1. BaCaBiAmO6 in P-1: r2SCAN Am-projected spin moment magnitude from a calculation with spin-orbit coupling 3.88 μB
2. Ag2MnSnSe4 in Pmn21, No. 31: r2SCAN+rVV10 Mn-projected spin moment magnitude from a calculation with spin-orbit coupling 4.24 μB
3. FrPu2Cl7 in Cmmm, No. 65: r2SCAN+rVV10 Pu-projected spin moment magnitude from a calculation with spin-orbit coupling 4.53 μB
4. FrZnMnF6 in Imma, No. 74: r2SCAN+U Mn-projected spin moment magnitude from a calculation with spin-orbit coupling 3.31 μB